Simulation summary

Calculations on the gas-phase silylation Ta(N(CH3)2)5 + SiH2Cl2 → Ta(N(CH3)2)4(SiHCl2) + HN(CH3)2 with ωB97X-D3(BJ) yield a length of the newly formed Ta–Si bond in the first product of 2.63 Å, a Mayer bond order of the first product's new tantalum–silicon bond of 0.82, a charge on Ta in the first product from Hirshfeld population analysis of 0.60 e, a length of the newly formed H–N bond in the second product of 1.01 Å and a Mayer bond order (MBO) of the newly formed H–N bond in the second product of 0.98.